DFT results

transition-state theory on r2SCAN+rVV10 predicts that the reaction SiH2(NEt2)2 → SiH(NEt2)2* + H* (SiH2(NEt2)2 = bis(diethylamino)silane) at a full inhibitor layer of butanethiol (bound by BuSH → C4H9S* + ½ H2; 6.1 per nm²), less one molecule per cell, on clean (110) facet of W (1.48 nm² supercell, gas pressure 10 Pa) (remark: not checked against measurements; from a constrained structure, not a true saddle; the inhibitors move aside, over an unknown barrier; the reference layer relaxed to a lower form; the top may be a constrained point on the way into the layer; with estimated vibrations) has a Arrhenius activation energy of the reaction from the adsorbed state (250 °C) of 3.13 eV, a log10 of the prefactor of the reaction from the adsorbed state in s⁻¹ (250 °C) of 11.9, a log10 of the rate constant of the reaction from the adsorbed state in s⁻¹ (250 °C) of -18.3 and a log10 of the reaction probability per collision (250 °C) of -32.4.
transition-state theory on r2SCAN+rVV10 gives the reaction O-H* + HfCp(OMe)3 → O-Hf(OMe)3* + CpH (HfCp(OMe)3 = (cyclopentadienyl)trimethoxohafnium) at a full inhibitor layer of (dimethylamino)trimethylsilane (bound by SiMe3(NMe2) + H* → SiC3H9* + C2H7N; 2.5 per nm²), less one molecule per cell, on a-HfO₂ slab with 6.7 surface OH per nm² (1.19 nm² supercell, gas pressure 10 Pa) (remark: not checked against measurements; one patch of a glass that a learned potential made; with estimated vibrations) a Arrhenius activation energy of the reaction from the adsorbed state (250 °C) of 0.89 eV, a log10 of the prefactor of the reaction from the adsorbed state in s⁻¹ (250 °C) of 12.1, a log10 of the rate constant of the reaction from the adsorbed state in s⁻¹ (250 °C) of 3.5, a log10 of the reverse rate constant in s⁻¹ (250 °C) of -2.4 and a log10 of the reaction probability per collision (250 °C) of -4.5.
transition-state theory on r2SCAN+rVV10 predicts that the reaction C5H13O2Si* + H2O → C5H14O3Si + H* at a full inhibitor layer of trimethoxy(propyl)silane (bound by Si(nPr)(OMe)3 → SiC5H13O2* + CH3O*; 1.7 per nm²) on clean TiN(100) (1.78 nm² supercell, gas pressure 10 Pa) (remark: this method missed its lab check on layers' densities and losses; other bonds change too) has a Arrhenius activation energy of the reaction from the adsorbed state (250 °C) of 1.58 eV, a log10 of the prefactor of the reaction from the adsorbed state in s⁻¹ (250 °C) of 13.1, a log10 of the rate constant of the reaction from the adsorbed state in s⁻¹ (250 °C) of -2.2 and a log10 of the reaction probability per collision (250 °C) of -13.1.
transition-state theory on optB88-vdW//r2SCAN+rVV10 predicts that the reaction Ru(EtCp)2 → C14H17Ru* + H* (by C-H scission; Ru(EtCp)2 = bis(ethylcyclopentadienyl)ruthenium) at a full inhibitor layer of 1-hexene (bound by BuCHCH2 → C6H11* + ½ H2; 2.7 per nm²) on clean (111) facet of Cu (1.48 nm² supercell, gas pressure 10 Pa) (remark: not checked against measurements; an unconfirmed saddle; with estimated vibrations) has a Arrhenius activation energy of the reaction from the adsorbed state (250 °C) of 1.54 eV, a log10 of the rate constant of the reaction from the adsorbed state in s⁻¹ (250 °C) of -1.0, a log10 of the reverse rate constant in s⁻¹ (250 °C) of 7.5 and a log10 of the reaction probability per collision (250 °C) of -9.7.
transition-state theory on HSE06-D3(BJ)//r2SCAN+rVV10 gives the reaction O-[C10H23Si]* + Ru(EtCp)2 → O-Ru(EtCp)* + [C10H23Si]EtCp (Ru(EtCp)2 = bis(ethylcyclopentadienyl)ruthenium) at a full inhibitor layer of (dimethylamino)dimethyl(octyl)silane (bound by SiMe2(nOct)(NMe2) + H* → SiC10H23* + C2H7N; 2.8 per nm²) on a-SiO₂ slab with 4.1 surface OH per nm² (1.45 nm² supercell, gas pressure 10 Pa) (remark: not checked against measurements; a structure isn't fully relaxed; from a constrained structure, not a true saddle; one patch of a glass that a learned potential made; the slab has a lower form; with estimated vibrations) a Arrhenius activation energy of the reaction from the adsorbed state (250 °C) of 5.90 eV, a log10 of the rate constant of the reaction from the adsorbed state in s⁻¹ (250 °C) of -45.8 and a log10 of the reaction probability per collision (250 °C) of -54.7.
transition-state theory on r2SCAN+rVV10 predicts that the reaction Ru(tmm)(CO)3 → Ru(tmm)(CO)2* + CO* (Ru(tmm)(CO)3 = tricarbonyl(trimethylenemethane)ruthenium) at a full inhibitor layer of diethyl sulfide (bound by Et2S → C2H5S* + C2H5*; 2.5 per nm²) on clean (0001) facet of Ru (1.57 nm² supercell, gas pressure 10 Pa) (remark: not checked against measurements; from a constrained structure, not a true saddle; the inhibitors move aside, over an unknown barrier; the top may be a constrained point on the way into the layer; with estimated vibrations) has a Arrhenius activation energy of the reaction from the adsorbed state (250 °C) of 0.98 eV, a log10 of the prefactor of the reaction from the adsorbed state in s⁻¹ (250 °C) of 12.8, a log10 of the rate constant of the reaction from the adsorbed state in s⁻¹ (250 °C) of 3.4, a log10 of the reverse rate constant in s⁻¹ (250 °C) of -9.5 and a log10 of the reaction probability per collision (250 °C) of -8.7.